DFT results

- (0 1 0) SrKBP2O8 surface (space group Cc): r²SCAN surface formation energy 0.72 J/m²
- Sn2La4Sb (space group I-42d): r²SCAN shear modulus 27 GPa, modulus of elasticity in tension 69 GPa